Simulation summary

an isolated slab with 8 metal-atom layers built from bulk P42/nmc ZrO2 in the (112) orientation (Miller indices based on a 3.6 × 3.6 × 5.2 Å unit cell, replacement of 3 O with 2 N, 1 such per 37 Å² cell on each surface) was studied in one-shot HSE06 on r²SCAN+rVV10 orbitals and geometries (remark: not checked against measurements), where its energy of the parent bulk crystal relative to the bulk monoclinic (P21/c) phase equals 96.6 meV per cation.
the 3-cation-layer free-standing (0001) slab of hexagonal wurtzite GaN (P63mc) (bare, faces named by its polarization as cut) was studied in r²SCAN+rVV10 (remark: not checked against measurements; the film left that phase as it relaxed, and what it became depends on the search), where its mean d(M–N_3c) at the P⁺ surface equals 1.84 Å and its mean net Bader charge of N coordinated to 3 metal atoms at the positive polar face equals -1.63 e.
The reaction PH3(g) + Cl* → PH2* + HCl(g) (exchange with a surface group; the two bonds swap partners) at a surface Ge atom next to Si on Cl-covered Si(001)-2×1 (2.36 nm² cell) was studied in ωB97M-V//r²SCAN+rVV10 with a CCSD(T) cluster correction (remark: not checked against measurements), where its E_ads before reaction (negative = bound) equals -0.15 eV, its reaction energy ΔE, separated reactants → separated products equals 0.10 eV and its energy of the adsorbed products relative to the separated reactants, before desorption equals 0.37 eV.
(2,4-dimethylpentadienyl)(ethylcyclopentadienyl)ruthenium adsorbed on a full inhibitor layer of butylphosphonic acid (bound by BuPO3H2 → PC4H10O3* + ½ H2; 5.7 per nm²), less one molecule per cell, on clean (0001) facet of Ru (simulation cell cross-section 1.57 nm²) was studied in rev-vdW-DF2//r²SCAN+rVV10 (remark: not checked against measurements; the reference layer relaxed to a lower form), where its molecular adsorption energy, E(surface + molecule) − E(surface) − E(molecule) equals -0.50 eV.
The reaction B2H6(g) → BH3* + BH3* (dissociative adsorption; the two halves go to opposite ends of two neighbouring dimers) at whichever two nearby dimer atoms give the lowest path (bare Si and bare Si) on clean Si(001)-(2×1) (periodic surface cell, 2.36 nm²) was studied in RPBE//r²SCAN+rVV10 (remark: r2SCAN+rVV10 missed its lab check on barriers), where its activation barrier relative to an intermediate equals 0.76 eV, its saddle-point energy relative to the separated reactants equals 0.52 eV and its barrier for the reverse reaction equals 1.07 eV.
the gas-phase dissociation GeOI⁻ → GeI + O⁻ was studied in ωB97M-V//ωB97X-D3(BJ) (remark: not checked against measurements), where its dissociation energy (T = 0 K) equals 6.18 eV.
Cu substituting for one Al atom at a depth of 2.5 Å in Al/Sc-terminated Al3Sc(111) was studied in BEEF-vdW on rescaled rev-vdW-DF2 geometries (remark: the same calculation in rev-vdW-DF2 missed its lab check on pure metals), where its substitution energy of Cu for Al relative to bulk Cu and bulk Al equals 0.45 eV and its energy change on moving the impurity to this site from an equivalent site 4.9 Å below the surface equals 0.17 eV.
C on O's site next to Mg on Hf's site in HfZrO4 in Pc (polar orthorhombic phase, Hf and Zr in alternate (001) planes, charge +2, at a 3-fold site of O, C1 symmetry, local vibrational mode: the 2nd highest of 3, mainly a stretch of O-C) was studied in HSE06 at r²SCAN's lattice (remark: its lab check passed, but had no case like this), where its wave number within the harmonic approximation equals 1257 cm⁻¹.
the gas-phase dissociation GeHEt → GeH + C2H5 was studied in CCSD(T)//ωB97X-D3(BJ) (remark: not checked against measurements), where its bond strength (BDE, 0 K) equals 2.54 eV.
Within a mean-field microkinetic model on optB88-vdW//rev-vdW-DF2 (worse than guessing on published processes), thermal ALD of Mo on Mo(110) from Mo(PhMe)2, then O3, then H2 (doses: 10 Pa for 2 s then 100 Pa for 10 s then 100 Pa for 10 s, with 5 s purges) (remark: this model missed its lab check; depends on steps whose barriers are unknown; the model has no sink for the precursor's carbon, so any that stays limits growth; no sign that the precursor is stable; saturation is unsure, as dense layers rebuild the surface) is found to have an upper bound of the ALD temperature window, 50–400 °C scan of 400 °C.
Within ωB97X-D3(BJ), the gas-phase adduct of Ru(CO)4 with CH3CH2I preceding oxidative addition to form Ru(C2H5)I(CO)4 (spin singlet) is found to have a C–I separation for the bond that undergoes scission in the reaction of 2.14 Å, a MBO(C–I) for the bond broken during the reaction of 0.99, a ruthenium–carbon distance for the bond that the reaction forms of 3.80 Å, a MBO of the Ru–C bond that forms in the reaction of 0.00, a ruthenium–iodine distance for the bond that the reaction forms of 2.68 Å and a MBO of the Ru–I bond that forms in the reaction of 0.66.
Cu-doped Rh Σ5 (310)[001] symmetric tilt grain boundary (fcc) (solute coverage of one atom per 0.91 nm²) was studied in RPBE (remark: the same calculation in r2SCAN missed its lab check), where its lowest segregation energy, referenced to a substitutional site in bulk Rh (negative values favour segregation) equals -0.15 eV.
Within r²SCAN+rVV10, a free-standing (011) film of 5 cation layers cut from polar orthorhombic (Pmn21) HfO2 (indexed on a 3.4 × 5.1 × 3.8 Å cell, in-plane lattice relaxed, with areas as cut, bare, faces named by its polarization as cut) (remark: not checked against measurements; the film left that phase as it relaxed, and what it became depends on the search) is found to have a mean bond length in cation plane 1 from the P+ surface of 2.100 Å, a mean bond length in cation plane 2 from the P+ surface of 2.119 Å, a mean bond length in cation plane 3 from the P+ surface of 2.119 Å, a mean bond length in cation plane 4 from the P+ surface of 2.119 Å and a mean bond length in cation plane 5 from the P+ surface of 2.100 Å.
Within rev-vdW-DF2, the reaction cyclo[CCCH2CHCHCHCHCH2]* → cyclo[CCCH2CHCHCHCHCH]* + H* on Al/Ir-terminated IrAl(110) (remark: this method missed its lab check) is found to have a barrier height from the adsorbed reactant to the transition state of 1.67 eV.
Within DFT (r2SCAN), an In atom (bonded to 5 O; to 6 O without the defect; 2.22 Å from the defect) at an O vacancy (charge 0; the missing O was bonded to 1 In and 2 Ga; nearest metals Ga at 1.6 Å, Ga at 1.7 Å, In at 2.2 Å, In at 3.3 Å and Ga at 3.5 Å) in amorphous In-Ga oxide (In:Ga = 1:2) (remark: not checked against measurements; a learned potential made the glass; with the core hole its sign may differ) is found to have an initial-state In 1s core-level binding energy shift relative to the In average in the defect-free film of 0.10 eV and a ΔEB(In 1s, initial state) with respect to the same site in the defect-free cell of 0.39 eV.
Within r²SCAN+rVV10, the reaction MoCl5 → MoCl4* + Cl* at a full inhibitor layer of 1-hexyne (bound by BuCCH → C6H9* + ½ H2; 5.6 per nm²) on clean (100) surface of TiN (simulation cell cross-section 1.78 nm²) (remark: the inhibitors move aside, over an unknown barrier) is found to have a TS bond length of the reacting Mo–Cl pair of 3.07 Å and a TS bond length of the reacting Cl–Ti pair of 2.32 Å.
Cleavage on the (11-20) plane of LiTaO3 in R3c (LiNbO3-type structure, a cut that shares one atomic plane's atoms between the two sides, with Li and Ta outermost on both sides) was studied in DFT (r2SCAN), where its longitudinal elastic constant normal to the plane equals 249 GPa.
near-interfacial H_i defect in an a-ZrO2/a-Al2O3 stack (d = 5.8 Å from interface 2 into a-ZrO2, bonding: 1 O (q = +1), 2 Zr (q = -1)) was studied in hybrid DFT (HSE06) (remark: one site in one model; this method missed its lab check; includes rebonding), where its offset ΔQ of the potential energy minima in the configuration coordinate diagram, +1/-1 equals 13.1 amu^½ Å.
the gas-phase dissociative electron attachment e⁻ + SnMe3(NEt2) → SnMe3 + NEt2⁻ was studied in PBE0-D3(BJ)//ωB97X-D3(BJ) (remark: not checked against measurements), where its thermochemical threshold Eth(0 K) equals 1.96 eV.
The Cr_Ni defect in NiSi in Pnma was studied in DFT (r2SCAN) (remark: it's magnetic in only some functionals), where its point-defect relaxation volume from a 192-site supercell calculation equals 3.7 Å^3, its d_min(defect–Si) equals 2.31 Å, its Δr(Cr), displacement of the defect atom from the site centre equals 0.06 Å, its Bader charge on the Cr point-defect atom equals 0.49 e and its on-site magnetic moment of the Cr point defect, component along the net moment of the supercell equals 1.66 Bohr magnetons.
gaseous TiMe4 (name: tetramethyltitanium) was studied in ωB97M-V//ωB97X-D3(BJ), where its Ti 3d contribution to the orbital occupied by the extra electron at the optimized anion geometry equals 90 %, its H 1s contribution to the orbital occupied by the extra electron at the optimized anion geometry equals 5 % and its RMS radius of the excess-electron orbital in the relaxed anion equals 1.1 Å.
Within r²SCAN + Boltzmann transport with a constant mean free path, Lu2NiSn6 in Cmmm (r2SCAN structure, axes a < c < b) (remark: not checked against measurements) is found to have a Δρ⊥/ρ0 (orbital, averaged over three axes, Bλ = 100 T·nm) of 3.1 %, a Δρ⊥/ρ0 (orbital, averaged over three axes, Bλ = 1000 T·nm) of 78 %, an orbital contribution to the longitudinal magnetoresistance at Bλ = 100 T nm, averaged over x, y and z of 1.4 % and an orbital contribution to the longitudinal magnetoresistance at Bλ = 1000 T nm, averaged over x, y and z of 22 %.
Within r²SCAN ΔSCF on HSE06 geometries, a C atom (bonded to 3 Si at 1.88 Å; 0.0 Å from the defect's centre; 0.4 Å into the amorphous SiO2 from the interface at the Si face (0001) of 4H-SiC) at a C dangling bond (backed by three Si, a C adatom on the hollow site) (charge -1; 0.4 Å into the amorphous SiO2 from the interface at the Si face (0001) of 4H-SiC) in a stack of SiO2 on 4H-SiC(0001) and (000-1) (model 3) (remark: atoms' shifts narrowly missed their lab check; one small model of the interface; includes this model's interface dipole) is found to have a C 1s CLS vs. the mean BE inside defect-free 4H-SiC of -1.94 eV.
Within LAK on r²SCAN geometries, an O atom (bonded to 1 In, 1 Ga and 1 Zn; 2.52 Å from the defect) at interstitial H (charge +1; as a hydroxyl; nearest metals Ga at 2.3 Å, Zn at 2.5 Å, Zn at 2.5 Å, In at 2.6 Å and Zn at 2.7 Å) in a-InGaZnO4 (remark: such values missed their lab check; a learned potential made the glass) is found to have a ¹⁷O quadrupolar coupling constant C_Q of 4.91 MHz.
the breakup of the free negative ion HfF(OH)2⁻ into Hf(OH)2⁻ and F fragments was studied in ωB97M-V//ωB97X-D3(BJ) (remark: not checked against measurements), where its dissociation energy (T = 0 K) equals 7.14 eV.
LuCd2 in P6/mmm was studied in hybrid DFT (HSE06) (remark: not checked against measurements; the lattice has imaginary phonons at 295 K in one or more functionals), where its total Fermi surface area, summed over both spins equals 28.8 Å⁻², its average carrier speed at the Fermi level equals 9.04 ×10⁵ m/s and its electronic density of states at the Fermi energy, N(EF) equals 0.524 states/(eV atom).
The reaction O-H* + O-AlMe(OiPr)* → (O)2Al(OiPr)* + CH4 (later ligand exchange; following O-H* + AlMe2(OiPr) → O-AlMe(OiPr)* + CH4; the grafted Al is bonded to one O and one OH of the surface) on amorphous SiO2 surface with an OH density of 4.1 nm⁻² (periodic surface cell, 1.45 nm²) was studied in transition-state theory on HSE06-D3(BJ)//r²SCAN+rVV10 (remark: r2SCAN+rVV10 missed its lab check on barriers; a higher saddle may lie on the way; one patch of a glass that a learned potential made), where its log10 of the rate constant in s⁻¹ at 100 °C equals 0.1, its log10 of the rate constant in s⁻¹ at 200 °C equals 2.7, its log10 of the rate constant in s⁻¹ at 300 °C equals 4.4 and its log10 of the rate constant in s⁻¹ at 400 °C equals 5.6.
A C atom (bonded to H, O and 2 C) of intact adsorbed iPrOH on bare Ir(111) (coverage 0.98 per nm²) was studied in r²SCAN ΔSCF on r²SCAN+rVV10 geometries (remark: not checked against measurements), where its core-level C 1s binding-energy shift (relative to C bonded to H, O and 2 C in gaseous iPrOH, after adding the adsorbate-free surface's work function) equals -0.70 eV, its initial-state part of the C 1s shift (relative to C bonded to H, O and 2 C in gaseous iPrOH, after adding the adsorbate-free surface's work function) equals 1.69 eV and its final-state (screening) part of the C 1s shift (relative to C bonded to H, O and 2 C in gaseous iPrOH, after adding the adsorbate-free surface's work function) equals -2.39 eV.
gaseous C2F6 (name: hexafluoroethane) was studied in CCSD(T)//ωB97X-D3(BJ) (remark: not checked against measurements; the ion is at best metastable), where its adiabatic EA (large bond elongation in the anion) equals -1.07 eV and its VDE at the anion's greatly elongated equilibrium geometry equals 2.51 eV.
The band of the symmetric N-H stretch of weakly hydrogen-bonded NH2 bonded to Si (2 modes per cell) at the reacting site after the step N-H* + Hf(MeCp)2Me(OMe) → N-Hf(MeCp)2(OMe)* + CH4 on β-Si3N4(0001) with 6.0 NH2/nm² and 6.0 NH/nm² (supercell cross-section 1.5 nm²) was studied in DFT-PBEsol (remark: not checked against measurements; the product may have lower forms; rough, from few k-points), where its IIR per cell (in-plane, x + y) equals 130 km/mol.
a fully strained (unrelaxed in-plane) epitaxial Ni layer on V(110) was studied in r²SCAN+rVV10 (remark: this method missed its lab check on wetting; the slab's magnetism may be an artefact), where its ΔE per atom for adding monolayer 2 from unstrained bulk metal equals 0.33 eV, its ΔE per atom for adding monolayer 3 from unstrained bulk metal equals 0.22 eV and its first-monolayer subsurface energy relative to the surface overlayer, per atom (negative if burial is favoured) equals 0.43 eV.
Within ωB97M-V/C-PCM//B3LYP-D4, Si nitride Si-N bond cleavage by F⁻ (Si(NHSiH3)3-NH2 cluster, water as solvent) (associative pathway, 3 additional explicit waters, etchant concentration 1 mol/L) (remark: this method missed its lab check; ωB97M-V's Si-N barriers are far below those from measured etch rates) is found to have a ΔG‡ at 25 °C (maximum rise in G from the reactants or any prior minimum) of 63.5 kJ mol⁻¹ and a log₁₀(k_TST/s⁻¹) per bond (25 °C, [etchant] = 1 M) of 1.7.